Simulation summary

* ScPd2Al3 (P6/mmm): r2SCAN G-modulus 72 GPa, Young's modulus of elasticity 183 GPa
* Cu2CdSiTe2Se2 (111) (Fmm2): r2SCAN specific surface energy 0.38 J m⁻²
* AlGeP (P3m1): Boltzmann equation in r2SCAN relative coherence contribution to the lattice thermal conductivity at room temperature (BTE, r2SCAN) 0.00 %, anisotropy factor κ_lat(max)/κ_lat(min) at room temperature from the BTE with the r2SCAN meta-GGA 1.79, smallest principal value of the lattice thermal conductivity tensor at room temperature from the Boltzmann transport equation with r²SCAN 30.69 W/(m K), mean fractional phonon linewidth at room temperature from r²SCAN Boltzmann transport calculations 0.30 %, direction-averaged lattice contribution to the thermal conductivity at room temperature from Boltzmann transport theory at the r2SCAN level 46.79 W/(m K), r2SCAN orientationally averaged lattice thermal conductivity κ_lat for 20 nm grains at room temperature 8 W/(m K)
* PtSnTe (P213): HSE06 calculated minimum direct energy gap 0.52 eV
* Li2ZnNb4O12 (P1): r2SCAN static εr 36.5
* Na5UO5 (C2/m): r2SCAN G-modulus 38 GPa, Young's modulus of elasticity 95 GPa
* FeZrCl6 (P-31c): Boltzmann equation in r2SCAN+U+rVV10 vdW-corrected r2SCAN+U average fractional phonon linewidth at room temperature 8.5 %
* Bi2Se2S (Pnma): strained cells' levels (r2SCAN, without spin-orbit coupling) conduction-band deformation potential 2.0 eV
* InSbSe (P-3m1): r2SCAN+rVV10 bulk modulus K 25 GPa
* Rb2TeS4 (P21/c): r2SCANh calculated Eg 2.54 eV
* EuIr2Si2 (I4/mmm): LDA reflectance at a wavelength of 58.4 nm from time-dependent density functional theory 10.9 %, reflectance at a wavelength of 30.4 nm from time-dependent density functional theory 1.24 %, TDDFT absorption depth at 58.4 nm 10.7 nm, TDDFT absorption depth at 30.4 nm 20.2 nm
* CuGa3P2Se2 (P-4m2): perturbation theory (r2SCAN) ε_inf specified in the AMSET settings 9.4
* Rb2Zn2O3 (P21/c): HSE06 calculated Eg 3.07 eV
* LaCdGa (P63/mmc): r2SCAN, with independent particles extinction coefficient k of the film at 365 nm 2.07, Re(ñ) of the film at 365 nm 2.55
* Ag2CdSiTe3S (Cm), gap: own, wavelength: 589, thickness: 500: r2SCAN calculated offset of the absorption edge above Eg 0.28 eV, calculated Kane parameter Ep for the transition across the lowest direct bandgap 1.57 eV, index of refraction n for 589 nm light 3.21, birefringence Δn at 589 nm 0.318
* SrMg2Cu9 (P63/mmc): r2SCAN spectral width of the hyperbolic region 0.00 eV, chroma C* 8, CIE 1976 lightness (L*) 87, red–green coordinate a* 3, b* value 7, minimum ħω_p over polarizations 3.90 eV
* MnPtZn2 (Pmmn): r2SCAN calculated Eg 0.00 eV
* HoIrSi2 (111) (Cmcm): r2SCAN specific surface energy 1.52 J m⁻²
* cubic Laves phase HfFe2: r2SCAN bulk modulus K 154 GPa
* β-CoGa, gap: HSE06: Meep, on r2SCAN two-pitch best-focus delta of the mask 5.3 nm, dense-line contrast of the mask 95.5 %
* BiCu3Mn4O12 (Im-3): r2SCAN G-modulus 109 GPa, Young's modulus of elasticity 283 GPa
* HfTaAlC (10-10) (P-6m2): r2SCAN specific surface energy 2.09 J m⁻²
* Zr3N4 (Pnma): r2SCAN with independent particles and HSE06's gap spread of the absorption onset energy E_onset between polarisations 0.23 eV, IPA optical dielectric constant 8.79, theoretical maximum solar cell efficiency for a film 500 nm thick 16.9 %, abs. coeff. (589 nm) 0.22 per μm
* ScSbTe3 (Pnma): HSE06+D3 (remark: with spin-orbit coupling) energy relative to competing phases 31 meV atom⁻¹
* Sn2MoO6 (P42/mnm): HSE06 E_form -1.72 eV per atom
* Au3Be4 (I4/mmm): r2SCAN E_form -0.09 eV per atom
* Rb3Se2S (P-62m): r2SCAN total magnetic moment per atom 0.00 μ_B/atom
* ordered Mg0.5Zn0.5S (P-4m2): r2SCANh E_form -1.34 eV per atom
* In5Bi3 (I4/mcm), (101) surface: LDA (remark: perhaps lowered by a distortion) specific surface energy 0.48 J m⁻²
* ZnInAsS (R3m): strained cells' levels (r2SCAN, without spin-orbit coupling) hole deformation potential Ξh 3.8 eV
* Pa3Ge (Pm-3m), at: R: PBEsol, harmonic minimum PBEsol ω_opt at Γ (< 0 if imaginary) 102 cm⁻¹, highest zone-centre vibrational frequency in PBEsol neglecting LO–TO splitting 176 cm⁻¹, min ωph(q) over cell-doubling q (PBEsol, < 0 if imaginary) -18 cm⁻¹, most negative imaginary-mode wavenumber calculated with the PBEsol functional (0 if none) -18 cm⁻¹, maximum lattice vibrational frequency at the PBEsol level 179 cm⁻¹, DFT-PBEsol lowest phonon wavenumber at q = R (< 0 if imaginary) -18 cm⁻¹
* AlZr4Se8 (F-43m): r2SCAN, with independent particles extinction coefficient k of the film at 248 nm 1.61, Re(ñ) of the film at 248 nm 3.13